[DFT-PBE] ScAlTe2H2 [Pmm2], at 12 GPa: cell volume per atom = 15 Å^3/atom
[PET-OMat-S (machine-learned potential)] EuSiN2 [P3m1]: cell volume per atom = 14 Å^3/atom